DFT results

When a Σ5(310) grain boundary in Cu is calculated with LDA (CP2K, on a learned potential's structure), the specific resistance is 0.1468 fΩ m².
When a (10-14) grain boundary in Ru with S in hole 1 is calculated with LDA (SIESTA, on a learned potential's structure, single-ζ), the specific resistance is 0.5536 fΩ m².
When a Σ3(112) grain boundary in Mo with S for its roomy atom, in a 2-fold cell is calculated with LDA (SIESTA, on a learned potential's structure, single-ζ), the specific resistance is 0.8661 fΩ m².
When a (20-23) grain boundary in Ru, second form is calculated with LDA (SIESTA, on a learned potential's structure, single-ζ), the specific resistance is 0.6728 fΩ m².
When a Σ9(221) grain boundary in Cu with substitutional S at the tight site is calculated with LDA (CP2K, on a learned potential's structure), the specific resistance is 0.6357 fΩ m².